DFT results

| compound | symmetry | system | method | result |
|---|---|---|---|---|
| monoclinic TaPtSe3Te | Cm, monoclinic | - | r2SCAN+D3(BJ) | lattice parameter a 14.01 Å; cell length b 3.639 Å; length of lattice vector c 6.154 Å; calculated density 8.708 g/cm^3; avg. NN distance rNN 2.543 Å; conventional unit-cell parameter β 115.8 degrees |
| monoclinic NiCu2Sn4 | C2/m, monoclinic | under uniaxial strain of -1% in the [001] direction | PBEsol | lowest Γ-point phonon frequency excluding acoustic modes (imaginary reported as negative) 74.24 1/cm |